Calculated properties

monoclinic Ca2Al3Si4 in P21, substitutional Mg on the Ca site (Mg_Ca) (site 1 of 2), on 1 of 8 sublattice sites | SevenNet-l3i5 (machine-learned potential) | substitution energy: 1.41 eV
monoclinic HfTi3Ge2Si6 in C2, substitutional Al on the Ge site (Al_Ge) (10-fold site), on 1 of 6 sublattice sites | r²SCAN+SOC (remark: doubtful: it includes the strain energy of another functional's geometry) | substitution energy: 0.05 eV
trigonal Al3PAsSb in P3m1, substitutional Se on the As site (Se_As) (site 1 of 2), on 1 of 8 sublattice sites | DFT-PBEsol (remark: doubtful) | substitution energy: 0.16 eV
Mg2Sc3Cu in P4/mmm, Ag substituting for Mg, 1 in 8 | hybrid DFT (HSE06) | substitution energy: -0.26 eV
monoclinic CsRbAg2HfSe4 in P2, substitutional Sc on the Hf site (Sc_Hf), on 1 of 4 sublattice sites | DFT (r2SCAN) | substitution energy: 0.62 eV
Na4MoN2O2 in P-1, Cl substituting for O (4-fold site), 1 in 8 | DFT (LDA) (remark: doubtful: it includes the strain energy of another functional's geometry) | substitution energy: 2.86 eV
ScInS2 in P63/mmc, P substituting for S, 1 in 16 | r²SCAN+D3(BJ) (remark: doubtful: the cells may differ in a second way, such as a distortion that only some of them made, so their differences needn't come from the stated change) | substitution energy: 2.32 eV
hexagonal YbB2 in P6/mmm, substitutional O on the B site (O_B), on 1 of 36 sublattice sites | DFT-PBEsol | substitution energy: -2.43 eV
triclinic La6Sn2Te3S in P-1, substitutional K on the La site (K_La) (next to 2 S, 1 Sn and 3 Te), on 1 of 18 sublattice sites | BEEF-vdW (remark: doubtful: it includes the strain energy of another functional's geometry) | substitution energy: 0.95 eV
monoclinic ScHf5C6 in C2/m, substitutional vanadium on the Hf site (site 1 of 3), on 1 of 20 sublattice sites | DFT-PBEsol | substitution energy: 1.39 eV
orthorhombic Ba2Ir3AgSn4 in C222, substitutional Al on the Sn site (Al_Sn) (site 1 of 3), on 1 of 12 sublattice sites | DFT-PBEsol | substitution energy: 0.00 eV
tetragonal Hf4Mn in I4/m, substitutional Zr on the Hf site (Zr_Hf), on 1 of 20 sublattice sites | DFT-PBEsol | substitution energy: 0.03 eV
tetragonal Sr2MgAu4Si3 in P-4m2, substitutional Ge on the Si site (Ge_Si) (4-fold site), on 1 of 12 sublattice sites | MACE-MPA-0 (machine-learned potential) | substitution energy: -0.19 eV
Chevrel-phase Mo3Se4, substitutional N on the Se site (N_Se) (3-fold site), on 1 of 16 sublattice sites | DFT-PBEsol | substitution energy: 1.38 eV
tetragonal MgSc3Ru2 in P4/mmm, substitutional Ir on the Ru site (Ir_Ru), on 1 of 8 sublattice sites | DFT (r2SCAN) | substitution energy: -1.12 eV
tetragonal Pd5CuAs in P4/mmm, substitutional Ge on the As site (Ge_As), on 1 of 4 sublattice sites | BEEF-vdW (remark: doubtful: it includes the strain energy of another functional's geometry) | substitution energy: -0.12 eV